1. WMo3 (P2/m): DFT (r2SCAN) phonon energy below which half of the resistivity at 77 K lies 22 meV